Computed values

At the LDA level, CoFe in No. 65 shows a density of states N(E) averaged over approximately E$_F$ ± 0.2 eV of 1.118 states/eV per atom, an average Fermi velocity of 3.174 10⁵ m/s, a degree of spin polarisation around E$_F$ of -53.73 % and a highest spin moment of any atom of 2.426 μB. When CoFe (CuZn type, Pm-3m) is measured, the ordered moment is 3 μB (for Fe, ordered state).
According to GGA-PBE, the (0001) surface of hcp Pd in P63/mmc (18.5 Å film) has a density of states N(E) averaged over approximately E$_F$ ± 0.2 eV of 2.423 states/eV per atom.
At the GGA-PBE level, TiVO$_4$ in No. 119 shows a density of states N(E) averaged over approximately E$_F$ ± 0.2 eV of 0.538 states/eV per atom, a degree of spin polarisation around E$_F$ of 97.90 % and a highest spin moment of any atom of 0.808 μB.
At the GGA-PBEsol level, NiCu in No. 221 (remark: doubtful) shows a density of states N(E) averaged over approximately E$_F$ ± 0.2 eV of 1.215 states/eV per atom and a degree of spin polarisation around E$_F$ of -45.83 %.
At the r²SCAN level, the (001) surface of C49 HfGe$_2$ (7.5 Å thin film) shows a density of states N(E) averaged over approximately E$_F$ ± 0.2 eV of 0.377 states/eV per atom.
At the r²SCAN level, the (010) surface of ScMnNi2P2 in Pmc21 (20.6 Å film) shows a density of states N(E) averaged over approximately E$_F$ ± 0.2 eV of 0.428 states/eV per atom, a degree of spin polarisation around E$_F$ of 26.01 % and a highest spin moment of any atom of 3.549 μB.
At the GGA-PBE level, the (111) surface of YSn$_3$ in No. 221 (10.6 Å thin film) (remark: doubtful) shows a density of states N(E) averaged over approximately E$_F$ ± 0.2 eV of 0.585 states/eV per atom.
At the LDA level, the (100) surface of GaSb in No. 119 (13.6 Å thin film) shows a density of states N(E) averaged over approximately E$_F$ ± 0.2 eV of 0.428 states/eV per atom.
According to RPBE+D3, the (11$\bar{2}$0) surface of Ga$_2$PSb in No. 166 (7.4 Å thin film) has a density of states N(E) averaged over approximately E$_F$ ± 0.2 eV of 0.391 states/eV per atom.
At the rev-vdW-DF2 level, the (111) surface of LuPd$_3$ in No. 221 (6.9 Å thin film) shows a density of states N(E) averaged over approximately E$_F$ ± 0.2 eV of 0.527 states/eV per atom.
At the revPBE level, a thin (111)-oriented layer of NiSi$_2$ (thickness ~12 Å, Cu replacing the outermost Si atoms) shows a density of states N(E) averaged over approximately E$_F$ ± 0.2 eV of 0.317 states/eV per atom.
According to GGA-PBEsol, LaIrP in No. 109 has a density of states N(E) averaged over approximately E$_F$ ± 0.2 eV of 0.596 states/eV per atom.
At the vdW-DF-C09 level, a thin (0001)-oriented layer of Co (~14 Å thick) shows a density of states N(E) averaged over approximately E$_F$ ± 0.2 eV of 0.912 states/eV per atom, a degree of spin polarisation around E$_F$ of -64.28 % and a highest spin moment of any atom of 1.667 μB.
At the GGA-PBE level, a (010) film of TaW (about 9 Å thick ({110} on the underlying cubic axes), with Ti for the outermost Ta) shows a density of states N(E) averaged over approximately E$_F$ ± 0.2 eV of 1.352 states/eV per atom.
According to GGA-PBEsol, the (001) surface of K in Im-3m (10.4 Å film) (remark: doubtful: the k-mesh, or the interpolation on it, may be too coarse) has a density of states N(E) averaged over approximately E$_F$ ± 0.2 eV of 1.044 states/eV per atom.
According to GGA-PBE, the (100) surface of TiVGeSi$_3$ in No. 5 (4.2 Å thin film) has a density of states N(E) averaged over approximately E$_F$ ± 0.2 eV of 0.510 states/eV per atom.
At the LDA level, the (010) surface of Ti$_3$Cu$_2$Al in No. 59 (8.3 Å thin film) shows a density of states N(E) averaged over approximately E$_F$ ± 0.2 eV of 1.012 states/eV per atom.
At the GGA-PBE level, the (11$\bar{2}$0) surface of AlB2-type CaGa$_2$ (6.5 Å thin film) shows a density of states N(E) averaged over approximately E$_F$ ± 0.2 eV of 1.031 states/eV per atom.
According to GGA-PBE, NiCuAl$_2$ in No. 123 has a density of states N(E) averaged over approximately E$_F$ ± 0.2 eV of 0.235 states/eV per atom, a modulus of rigidity (Hill average) of 62.41 GPa, a polycrystalline Young's modulus (Hill) of 162.8 GPa, a c$_{11}$ of 178.6 GPa, a c$_{12}$ of 120.2 GPa and a c$_{13}$ of 119.9 GPa.
At the GGA-PBEsol level, LiRh$_2$As in No. 225 shows a density of states N(E) averaged over approximately E$_F$ ± 0.2 eV of 0.547 states/eV per atom and an average Fermi velocity of 2.906 10⁵ m/s.
According to GGA-PBE, the (10$\bar{1}$0) surface of TaN in No. 189 (7.5 Å thin film) has a density of states N(E) averaged over approximately E$_F$ ± 0.2 eV of 0.380 states/eV per atom.
At the GGA-PBEsol level, a (001) film of RhCo2 (about 12 Å thick ({110} on the underlying cubic axes)) shows a density of states N(E) averaged over approximately E$_F$ ± 0.2 eV of 1.486 states/eV per atom, a degree of spin polarisation around E$_F$ of -33.29 % and a highest spin moment of any atom of 1.768 μB.
According to GGA-PBEsol, TiNbGe$_4$ in No. 22 has a density of states N(E) averaged over approximately E$_F$ ± 0.2 eV of 0.340 states/eV per atom.
At the r²SCAN level, the (010) surface of WCrGe$_2$Si$_2$ in No. 38 (9.1 Å thin film) (remark: doubtful) shows a density of states N(E) averaged over approximately E$_F$ ± 0.2 eV of 0.669 states/eV per atom.